Calculated properties

[r2SCAN+rVV10 shifted to the HSE06 gap] K2Np3SnS8 in R3m: long-wavelength limit of the optical refractive index n_∞ = 2.35, ε_∞ = 5.51, refractive index at 589 nm = 2.77, Δn (long-wavelength limit) = 0.226, optical birefringence at 589 nm = 0.567, E_onset (direct absorption, α = 1/μm) = 1.99 eV
[r2SCAN+rVV10 shifted to the HSE06 gap] KPbCuCl6 in C2: long-wavelength limit of the optical refractive index n_∞ = 2.13, ε_∞ = 4.53, refractive index at 589 nm = 2.28, Δn (long-wavelength limit) = 0.394, optical birefringence at 589 nm = 0.420, E_onset (direct absorption, α = 1/μm) = 1.01 eV
[r2SCAN+rVV10 shifted to the HSE06 gap] Cs2ZrBr4F2 in C2/m: long-wavelength limit of the optical refractive index n_∞ = 1.78, ε_∞ = 3.18, refractive index at 589 nm = 1.82, Δn (long-wavelength limit) = 0.145, optical birefringence at 589 nm = 0.174, ν_d = 26
[r2SCAN shifted to the HSE06 gap] dysprosium(III) sulfide (Dy2S3) in Pnma: long-wavelength limit of the optical refractive index n_∞ = 2.65, ε_∞ = 7.01, refractive index at 589 nm = 2.87, Δn (long-wavelength limit) = 0.034, optical birefringence at 589 nm = 0.046, E_onset (direct absorption, α = 1/μm) = 2.10 eV [measured: Dy2S3 (γ, Th3P4-defect structure, I-43d): electronic permittivity = 7.8]